First-principles data

| formula | space group | functional | remark | result |
|---|---|---|---|---|
| monoclinic YSbV2O8 | P2 | AK13 | doubtful | reciprocal of the direction-averaged inverse hole effective mass 2.172 m₀ |
| monoclinic potassium rubidium scandium sulfide K2RbSc3S6 | Cm | WC | doubtful | reciprocal of the direction-averaged inverse hole effective mass 0.574 m₀ |
| monoclinic strontium calcium hafnium oxide SrCaHf3O8 | Cm | r2SCAN | doubtful | reciprocal of the direction-averaged inverse hole effective mass 2.523 m₀ |
| hexagonal CuCNSe | P63mc | TASK | - | reciprocal of the direction-averaged inverse hole effective mass 0.646 m₀ |
| rhombohedral KYSSe | R3m | r2SCAN | - | reciprocal of the direction-averaged inverse hole effective mass 0.556 m₀ |
| Cd2Zn3SSe4 | R3m | r2SCAN | - | reciprocal of the direction-averaged inverse hole effective mass 0.371 m₀ |
| CsCdClBr2 | P21/m | r2SCAN | doubtful | reciprocal of the direction-averaged inverse hole effective mass 5.131 m₀ |
| rhombohedral CsBrF2 | R-3m | LDA | - | reciprocal of the direction-averaged inverse hole effective mass 2.392 m₀ |
| trigonal scandium indium gallium nitride Sc3In2GaN6 | P3m1 | rev-vdW-DF2 | - | reciprocal of the direction-averaged inverse hole effective mass 0.679 m₀ |
| monoclinic BiAsSeTe2 | P2/m | HSE06+D3(BJ) | - | reciprocal of the direction-averaged inverse hole effective mass 0.091 m₀ |
| SnPb2S2I2 | C2/m | r2SCAN | - | reciprocal of the direction-averaged inverse hole effective mass 0.307 m₀; highest zone-center phonon frequency of the computed cell 226.9 1/cm; enthalpy of mixing ΔH_mix from the C2/m end members Pb3S2I2 and Sn3S2I2 9.947 meV/atom |
| tetragonal In4GaP4As | I-4m2 | LDA | - | reciprocal of the direction-averaged inverse hole effective mass 0.083 m₀ |
| monoclinic GaAlB2As3P | Pm | HLE17 | - | reciprocal of the direction-averaged inverse hole effective mass 0.223 m₀ |
| rhombohedral potassium sodium tin bromide KNaSn2Br6 | R3 | r2SCAN | - | reciprocal of the direction-averaged inverse hole effective mass 0.618 m₀; highest zone-center phonon frequency of the computed cell 177.4 1/cm |
| rhombohedral magnesium gallium oxide Mg3Ga2O6 | R3m | PBEsol | doubtful | reciprocal of the direction-averaged inverse hole effective mass 2.649 m₀ |
| tetragonal sodium zinc tin sulfide Na2ZnSnS4 | I-42m | PBEsol | - | reciprocal of the direction-averaged inverse hole effective mass 1.555 m₀; Hill-averaged shear modulus G_H 7.89 GPa; modulus of elasticity (Hill average) 22.21 GPa; elastic tensor component C11 46.10 GPa; elastic tensor component C12 41.69 GPa |
| trigonal In5AlP4As2 | P3m1 | mTASK | - | reciprocal of the direction-averaged inverse hole effective mass 0.275 m₀ |
| orthorhombic cadmium metatantalate | Imm2 | r²SCAN+rVV10 | - | reciprocal of the direction-averaged inverse hole effective mass 1.938 m₀ |
| monoclinic niobium sulfide Nb2S5 | P21/m | rVV10 | doubtful | reciprocal of the direction-averaged inverse hole effective mass 0.510 m₀ |
| RbMg4Sb3 | R-3m | AK13 | - | reciprocal of the direction-averaged inverse hole effective mass 0.461 m₀ |
| orthorhombic K2MgZnAu2Se4 | C222 | r2SCAN | - | reciprocal of the direction-averaged inverse hole effective mass 0.463 m₀; highest zone-center phonon frequency of the computed cell 299.8 1/cm |
| tetragonal Ba2MgS2Br2 | I4/mmm | r2SCAN | - | reciprocal of the direction-averaged inverse hole effective mass 0.824 m₀ |
| monoclinic yttrium silver gold sulfide Y2AgAuS4 | Pm | r2SCAN | - | reciprocal of the direction-averaged inverse hole effective mass 0.554 m₀; highest zone-center phonon frequency of the computed cell 329.5 1/cm |
| CaZnSe2 | R-3m | LDA | - | reciprocal of the direction-averaged inverse hole effective mass 0.323 m₀ |
| trigonal barium metatantalate | P-31m | BLYP | - | reciprocal of the direction-averaged inverse hole effective mass 1.136 m₀; Hill-averaged shear modulus G_H 37.76 GPa; modulus of elasticity (Hill average) 99.88 GPa; elastic tensor component C11 213.3 GPa; elastic tensor component C12 111.2 GPa |
| monoclinic In2Sb2Te3Se3 | Pm | HISS | doubtful | reciprocal of the direction-averaged inverse hole effective mass 0.338 m₀ |
| rhombohedral cesium iron fluoride CsFeF6 | R-3m | LDA+U | - | reciprocal of the direction-averaged inverse hole effective mass 6.051 m₀; largest atomic spin magnetic moment 2.640 μ_B |
| tetragonal lithium magnesium zinc antimonide Li2MgZnSb2 | P-4m2 | PBEsol | - | reciprocal of the direction-averaged inverse hole effective mass 0.163 m₀; Hill-averaged shear modulus G_H 27.52 GPa; modulus of elasticity (Hill average) 67.91 GPa; elastic tensor component C11 82.36 GPa; elastic tensor component C12 17.23 GPa |
| trigonal tin platinum sulfide SnPtS4 | P-3m1 | optB88-vdW | - | reciprocal of the direction-averaged inverse hole effective mass 1.143 m₀ |
| tetragonal MgZnSi2P4 | I-4 | HSE06 | - | reciprocal of the direction-averaged inverse hole effective mass 0.335 m₀ |
| rhombohedral lithium barium strontium phosphide Li3Ba2SrP3 | R32 | PBEsol | - | reciprocal of the direction-averaged inverse hole effective mass 0.187 m₀; Hill-averaged shear modulus G_H 26.88 GPa; modulus of elasticity (Hill average) 66.56 GPa; highest zone-center phonon frequency of the computed cell 402.5 1/cm; enthalpy of mixing ΔH_mix from the P-6m2 end members LiSrP and LiBaP 6.431 meV/atom; Poisson's ratio (Hill) 0.238 |
| KGeO6I | P312 | optB88-vdW | doubtful | reciprocal of the direction-averaged inverse hole effective mass 5.657 m₀ |